Within r2SCAN, BaMnAs2O8 (C2/m) (remark: doubtful) is found to have a direction-averaged hole mass mh (harmonic mean) of 2.791 mₑ.

Within SCAN, tetragonal CaTiO3 perovskite (-2.25% [001] uniaxial strain, lateral dimensions fixed) is found to have a direction-averaged hole mass mh (harmonic mean) of 1.905 mₑ, an E_strain of 8.683 meV/atom and a σ_uniaxial (tensile > 0) of -10.32 GPa.